DFT results

Formula & Space group & Functional & Remark & Result & lab value \\
\hline
lithium hexafluoroplumbate(IV) & P-31m & HSEsol & - & computed minimum direct energy gap 5.76 eV; bandgap calculated with spin–orbit coupling (SOC) 5.65 eV; crystallographic density D$_x$ 5.59 g cm⁻³; E$_{hull}$ (compound itself excluded from the hull) -51 meV per atom & - \\
C$_6$FeN$_6$Ni$_2$ & P-31m & r²SCAN+rVV10 & - & net magnetic moment μ 0.27 μB/atom & - \\
K5Co2S6 & C2/m & DFT-r2SCAN & - & crystallographic density D$_x$ 2.23 g cm⁻³; E$_{hull}$ (compound itself excluded from the hull) 36 meV per atom; cohesive energy 3.39 eV atom⁻¹ & - \\
CuMnBr4 & P2/c & r²SCAN+U+rVV10 & - & mean atomic volume 25.5 A^3/atom & - \\
CaCo$_2$ & Fd-3m & DFT-PBE & - & net magnetic moment μ 0.86 μB/atom & - \\
AuBiGd & P6$_3$/mmc & DFT-r2SCAN & - & mean atomic volume 26.6 A^3/atom & - \\
FeLiN$_2$NaSr & P-4n2 & DFT-r2SCAN & - & formation enthalpy -0.33 eV atom⁻¹ & - \\
MnSe & Cm & DFT-HSE06 & - & computed band gap E$_g$ 2.27 eV & MnSe (NaCl type, Fm-3m): band gap = 2.5 eV \\
Be$_4$FeNi$_3$ & Im-3m & DFT-r2SCAN & the magnetic order is undecided & net magnetic moment μ 0.00 μB/atom & - \\
Hf4CuIn2 & Cmmm & DFT-r2SCAN & - & formation enthalpy -0.16 eV atom⁻¹ & - \\
CuTaTi & P4/nmm & DFT-r2SCAN & - & formation enthalpy -0.06 eV atom⁻¹ & - \\
Cs2CuFeF6 & I4/mmm & r²SCAN+U & - & formation enthalpy -2.55 eV atom⁻¹ & - \\